Task: estimate the DFT-PBEsol result for MgBe4SSe4 [Imm2] (remark: without LO-TO splitting).
Answer: highest Γ-point phonon frequency 593 cm^-1

Task: estimate the MACE-MPA-0 (machine-learned potential) result for PbCaRu2O6 [I-42m] (remark: without LO-TO splitting).
Answer: highest Γ-point phonon frequency 582 cm^-1

Task: estimate the DFT-PBE result for KZn2 [Fd-3m] (remark: without LO-TO splitting).
Answer: highest Γ-point phonon frequency 137 cm^-1

Task: estimate the DFT (r2SCAN) result for Cs2SnI6 [Fm-3m] (biaxially strained by -3% in the (001) plane, cell otherwise fixed) (remark: without LO-TO splitting).
Answer: highest Γ-point phonon frequency 165 cm^-1

Task: estimate the DFT-PBEsol result for Al5InAs6 [P31m] (remark: without LO-TO splitting).
Answer: highest Γ-point phonon frequency 357 cm^-1

Q: What does SevenNet-0 (machine-learned potential) give for PtPdAu2 [P2/m] (remark: without LO-TO splitting)?
A: The highest Γ-point phonon frequency is 141 cm^-1.

Task: estimate the DFT-PBE result for TaSbO5 [Pm] (remark: without LO-TO splitting).
Answer: highest Γ-point phonon frequency 859 cm^-1

Q: What does EAM (force field) give for hunchunite (Au2Pb) (under biaxial strain of -1.6% in the (001) plane) (remark: without LO-TO splitting)?
A: The highest Γ-point phonon frequency is 132 cm^-1.